Calculated properties

With r2SCAN, we obtain for a Ga atom (bonded to 4 O; 3.96 Å from the defect) at an O vacancy (charge 0; the missing O was bonded to 3 Ga; nearest metals Ga at 1.5 Å, Ga at 2.0 Å, Ga at 2.1 Å, In at 3.5 Å and Ga at 3.7 Å) in amorphous InGaO_x (In/Ga = 1/5) (remark: such values missed their lab check; a learned potential made the glass) a quadrupole coupling C_Q of ⁷¹Ga of 15.7 MHz and a field-gradient asymmetry η of 0.71.
With DD-r2SCAN, we obtain for Fe on Al's site in rhombohedral LaAlO3 (R-3c) (net spin 5 μB at charge 0 and 4 μB at charge -1) a mass-weighted displacement ΔQ between the charge states (0/-1) of 1.98 amu^½ Å and a largest displacement of an atom between the charge states (0/-1) of 0.09 Å.
With r2SCAN, we obtain for P at the Cu/rock-salt TaN coincidence interface (Cu(111) ∥ TaN(111), Ta-terminated) (one solute atom per 0.72 nm², with TaN strained -2.3% and -2.3% to fit a 13:9 surface-cell match at 13.9° rotation) (remark: this method missed its lab check; an idealized interface, with no sites tried inside the TaN; the partner has distorted; the conductor would break within itself first) a Rice-Wang change in the work of separation per solute atom (negative if embrittling) (solute on the TaN fracture surface) of -1.60 eV and a change in the work of separation per area (solute on the TaN fracture surface) of -0.36 J/m².
Calculations on an O atom (neighbours Ga at 1.86 Å (which has 4 O), Ga at 1.95 Å (5 O), Ga at 2.15 Å (5 O); 2.62 Å from the defect) at an O vacancy with one H 3.0 Å away (charge 0; as H on metal; the missing O was bonded to 3 Ga; the metals nearest to the vacant site are Ga at 1.2 Å, Ga at 1.8 Å, Ga at 2.5 Å, Ga at 3.1 Å and Ga at 3.2 Å) in amorphous Ga2O3 with LAK on r2SCAN geometries (remark: not checked against measurements; a learned potential made the glass; this form is never the stable one in HSE06) yield an isotropic ¹⁷O hyperfine coupling of -50.1 MHz, a principal ¹⁷O hyperfine value (smallest in size) of -36.1 MHz, a principal ¹⁷O hyperfine value (middle in size) of -36.6 MHz and a principal ¹⁷O hyperfine value (largest in size) of -77.6 MHz.